formula & symmetry & case & method & remark & heat of formation [eV/atom] \\
\hline
ordered CdS$_{0.2}$Te$_{0.8}$ & R3m, rhombohedral & - & PBE & doubtful: it includes the strain energy of another functional's geometry & -0.53 \\
RuCuAl$_{4}$ & P4/mmm, tetragonal & - & MACE-MPA-0 (machine-learned potential) & - & -0.33 \\
L11 PtAg & R-3m & - & PET-MAD-S 1.6 (machine-learned potential) & - & -0.05 \\
Si$_{6}$As$_{5}$P & - & 2D sheet & PBE+D3(BJ) & doubtful: it includes the strain energy of another functional's geometry & 0.01 \\